Ag2HgSiTe2Se2 (P1), no spin
functional: HSEsol
theoretical least direct gap: 1.31 eV
density: 6.43 g/cm³

chalcopyrite BeSnAs2 (I-42d)
functional: full matrix elements in PBEsol, on HSE06's bands
electron mobility from full matrix elements: 340 cm²/(V s)

orthorhombic ZnSiN2
functional: G0W0@r2SCAN (with r2SCAN's spin-orbit coupling added)
theoretical least direct gap by G0W0 with spin-orbit coupling: 5.55 eV
theoretical excess of the least direct gap over the band gap by G0W0 with spin-orbit coupling: 0.35 eV

scandium niobium oxide ScNb3O9 (P21/m), (10-2) surface
functional: DFT-r2SCAN
surface energy: 0.83 J/m2

lanthanum platinum boride LaPt6B2 (R-3m)
functional: DFT-r2SCAN
density: 15.58 g/cm³
energy above competing phases: 28 meV/atom
cohesive energy: 6.31 eV/atom
states at Fermi level: 0.34 per eV per atom

CuHgSe2 (P21/c)
functional: DFT-r2SCAN
bulk modulus: 43 GPa

Zr5Ti7O24 (Pc)
functional: r2SCANh
energy of formation: -3.52 eV/atom

Li-Cu-In compound Li6CuIn12 (R-3)
functional: r2SCAN+rVV10
bulk modulus: 42 GPa